DFT results

RPBE//r2SCAN+rVV10 predicts that the etch step (*O)3Si(OH) + HF(g) + NH3(g) → (*O)2SiF(OH) + *OH + NH3(g) (HF breaking the Si-O back bond, with NH3 as the proton's relay) on amorphous SiO2 with 1.4 free OH per nm² (at the Si that starts bonded to O at 1.62, O at 1.63, O at 1.65 and O at 1.66 Å, whose 1.66 Å bond breaks, 1.45 nm² cell) (remark: r2SCAN+rVV10 missed its lab check on barriers; a higher saddle may lie on the way; one patch of a glass that a learned potential made; one site of one small amorphous model; the saddle covers only a later part of the step; the saddle may be that of another motion; the surface is metastable, as it has a lower form) has an activation energy Ea with respect to the adsorbed reactant state of 0.48 eV and a TS energy relative to isolated reactants of -0.30 eV.

HSE06-D3(BJ)//r2SCAN+rVV10 gives the reaction O-H* + Sn(NMe2)4 → O-Sn(NMe2)3* + HNMe2 (first ligand exchange) on Ge(100)-(2×1), with one OH and one H on each dimer, and every OH on the same side of the row (1.28 nm² cell) (remark: r2SCAN+rVV10 missed its lab check on barriers) an energy barrier measured from the adsorbed state of 0.08 eV, an ETS relative to separated reactants of -1.11 eV, a ΔE‡_rev (adsorbed products) of 0.39 eV and an overall reaction barrier, maximum energy rise from any state to a subsequent state, including product desorption of 0.31 eV.